Computed values

| Formula | Symmetry | Method | Result |
|---|---|---|---|
| rhombohedral Ba₃Y₄O₉ | #155 | DFT-r2SCAN | D_calc 5.55 g/cm^3; formation energy ΔEcp relative to the most competing phases 24 meV atom⁻¹; cohesive energy 6.47 eV per atom |
| Ti₃C₂ MXene | #194 | G₀W₀@r2SCAN | G0W0 electron lifetime at 2 eV 5.1 fs; G0W0 electron inelastic mean free path at 2 eV 1.7 nm; G0W0 electron inelastic mean free path at 5 eV 0.3 nm; G0W0 hole lifetime at 2 eV 9.8 fs; inelastic scattering length of holes at 2 eV in the G0W0 approximation 2.3 nm |
| rhombohedral Rb₄BeP₂ | #166 | TASK | calculated band gap 3.3 eV |
| wurtz-stannite Cu₂MnSiS₄ | - | Meep, on r2SCAN with the gap of HSE06 | ER of the wire-grid polarizer (WGP) at 248 nm 22.6 dB; transmittance of the wire-grid polariser at a wavelength of 248 nm 48 % |